Calculated properties

α-cristobalite SiO₂(101) slab bearing 4.9 single silanols (≡Si-OH) per square nanometer of surface, band of the antisymmetric C-H stretch of CH3 bonded to Si (6 modes per cell) at the reacting site before the step O-SiMe3* + ZrCp(NMe2)3 → O-Zr(C5H5)(NMe2)2* + SiMe3(NMe2) (earlier: SiMe3(NMe2) binds at O-H and loses NMe2 as HNMe2), 1.6 nm² cell
functional: GGA-PBEsol
remark: such values missed their lab check in r2SCAN+rVV10
intensity-weighted centroid of the harmonic frequencies: 3036 cm-1